First-principles data

Formula & Symmetry & Case & Functional & Remark & Result \\
\hline
(110) Nb2PdRuSn2 surface & I-42d & top layer Nb2PdRuSn2, then Nb2PdRuSn2, from the bulk band edges & DFT-r2SCAN & - & ionisation energy 4.66 eV \\
Ca2Sb & I4/mmm & Te(Sb) center, in the growth that favours it most & r2SCAN+rVV10 with HSE06 band edges & further charges may be stable & E_f(q = +1, E_F = E_VBM) -0.10 eV \\